compound, symmetry, case, functional, result
tetragonal SnSiP2, I-42d, on the lattice of ZnSiP2, HSE06, average DOS within approximately ±0.2 eV of the Fermi level 0.457 states/eV per atom
Sc4As2PSe, P4/mmm, -, LDA, average DOS within approximately ±0.2 eV of the Fermi level 0.221 states/eV per atom
cubic LuPo (lutetium polonide), Fm-3m, -, r2SCAN, average DOS within approximately ±0.2 eV of the Fermi level 0.650 states/eV per atom; average band velocity magnitude at EF 7.124 10⁵ m/s
1T-palladium diselenide, -, +1.2% uniaxial strain along [0001], r2SCAN, average DOS within approximately ±0.2 eV of the Fermi level 0.369 states/eV per atom; average band velocity magnitude at EF 4.833 10⁵ m/s; energy relative to the unstrained structure 0.278 meV per atom; uniaxial normal stress (compression negative) 0.335 GPa
LiMgPtPb, F-43m, -, rMS-RPBEl, average DOS within approximately ±0.2 eV of the Fermi level 0.267 states/eV per atom; average band velocity magnitude at EF 9.617 10⁵ m/s
tetragonal Hf4NbN4, I4/m, -, revTPSS, average DOS within approximately ±0.2 eV of the Fermi level 0.327 states/eV per atom
orthorhombic V3Mo3Ge2, Pmm2, on the lattice of V3Cr3Ge2, SG4, average DOS within approximately ±0.2 eV of the Fermi level 0.353 states/eV per atom
tetragonal ScIrRh2, P4/mmm, -, v2-sregTM, average DOS within approximately ±0.2 eV of the Fermi level 0.918 states/eV per atom; average band velocity magnitude at EF 4.093 10⁵ m/s